According to HSE06, Si on Ga's site near the interface of amorphous Al2O3 on amorphous InGaZnO4 (0.3 Å into the amorphous InGaZnO4 from interface 2, at a site bonded to 5 O) (remark: one site in one model) has a net spin moment, q = +3 of 0.00 μ_B, a shortest bond length of the Si atom, to O, charge state +3 of 1.602 Å and a q_IAO(Si), charge state +3 of 1.77 e.
According to r2SCAN, an O atom (bonded to 2 Ga and 1 Zn; 3.06 Å from the defect) at an O vacancy (charge +2; the missing O was bonded to 2 Ga and 1 Zn; nearest metals Ga at 2.1 Å, Ga at 2.5 Å, Zn at 2.6 Å, Ga at 2.9 Å and Ga at 3.3 Å) in amorphous Ga-Zn-O with Ga:Zn = 5:1 (remark: such values missed their lab check; a learned potential made the glass; includes a lasting rearrangement of the glass) has a C_Q(¹⁷O) of 6.35 MHz and a quadrupolar asymmetry parameter η_Q of 0.40.
At the r2SCAN level, a free-standing 0.6 nm diameter [100] nanowire of cobalt disilicide in Fm-3m (12 atoms/cell, cell formula Co4Si8) (remark: partly reconstructed from the ideal cut; magnetic here, unlike the bulk, perhaps spuriously) shows a mean bond-length relaxation (d_relaxed − d_ideal)/d_ideal from the ideal cut of -0.3 %.
According to rev-vdW-DF2, the reaction SiH2Cl2* → SiH2Cl* + Cl* on Co/Si-terminated CoSi(100) precovered with 13.7 Si per nm² (1.17 nm² cell) (remark: this method missed its lab check on clean surfaces' barriers; it binds differently on the clean surface) has a difference in gas-referenced transition-state energy between the covered and clean surfaces (covered − clean) of 1.45 eV.